r2SCAN+rVV10 predicts that a Pca2_1 ZrO2 (011) slab in vacuum (12 cation layers) (c as the polar axis, unpassivated) (remark: this method missed its lab check; it may have no barrier to the lower form; only metastable) has a Δd_7,8/d_bulk (cation layers counted from the positive-polarization face) of -2.0 %, a Δd_8,9/d_bulk (cation layers counted from the positive-polarization face) of 4.6 %, a Δd_9,10/d_bulk (cation layers counted from the positive-polarization face) of -5.8 %, a Δd_10,11/d_bulk (cation layers counted from the positive-polarization face) of 11.5 % and a Δd_11,12/d_bulk (cation layers counted from the positive-polarization face) of -17.1 %.
optB88-vdW//rev-vdW-DF2 gives the reaction Rh(acac)(CO)2* → Rh(CH3C(O)CHC(CH2)O)(CO)2* + H* on Rh(211) precovered with 7.3 CO per nm² (1.78 nm² cell, acac: acetylacetonate) (remark: the same calculation in rev-vdW-DF2 missed its lab check on clean surfaces' barriers; the barrier may be too high, as the path starts above the reactants' lowest state; it binds differently on the clean surface) a coverage-induced shift of the transition-state energy from its clean-surface value, both relative to the gas phase of 1.78 eV.
LAK on r2SCAN geometries predicts that a Zn atom (bonded to 4 O; 3.52 Å from the defect) at an O vacancy (charge +2; the missing O was bonded to 1 Ga and 3 Zn; nearest metals Zn at 2.0 Å, Zn at 2.1 Å, Zn at 2.1 Å, Ga at 2.5 Å and Zn at 3.2 Å) in amorphous phase of In-Ga-Zn-O with 1:3:6 cation stoichiometry (remark: such values missed their lab check; a learned potential made the glass) has a ⁶⁷Zn quadrupole coupling C_Q (eQV_zz/h) of 18.0 MHz.
ωB97M-V/SMD//B3LYP-D4 with no outer waters gives the aqueous conversion of [CoI2(H2O)4] (octahedral, quartet) to [CoI2(H2O)2] (tetrahedral, quartet) (balanced by liquid water) (remark: not checked against measurements) a standard Gibbs energy difference (products − reactants) at 25 °C of 0.8 kJ/mol.
RPBE ΔSCF on r2SCAN+rVV10 geometries predicts that a surface Co atom (bonded to H and 9 Co; 0.1 Å above the adsorbate-free surface's top heavy atom) beside intact adsorbed SiH(NMe2)3 on bare Co(0001) (coverage 1.19 per nm²) (remark: its lab check passed, but had no case like this; its calibration, in a metal, may not carry over; at best metastable, as a reacted form is lower; about the mean of a spin-split line) has a binding energy of the Co 2p3/2 photoemission line (zero at the Fermi level, calibrated using one measured line) of 778.16 eV.
HSE06 hybrid DFT gives a rhodium-on-titanium substitution in rutile titanium dioxide (magnetic moment 2 μB in charge state +1 and 1 μB in charge state 0, metastable configuration in charge states +1 and 0) (remark: depends on the cell's size; such barriers missed their lab check, and real ones can be far lower) a classical electron-capture energy barrier from the crossing of the configuration-coordinate curves, initial charge +1 of 1.21 eV and a Marcus barrier for electron capture in charge state +1 of 1.27 eV.
HSE06 hybrid DFT predicts that Sn on the Si site near the interface of Si4O5N2 on Si(001) (a-Si4O5N2 side, 1.2 Å from interface 2, local coordination 1 N + 3 O) (remark: one site in one model; this method missed its lab check) has an isotropic 119Sn hyperfine parameter at the most spin-polarized atom in charge state -1 of -12790.1 MHz.
r2SCAN on PBEsol geometries gives a-Ni48Al12C40 (melt-quench model) (remark: some light atoms bonded to each other; not fully relaxed; a learned potential made the glass) a density of states at the Fermi level of 0.38 states/(eV atom).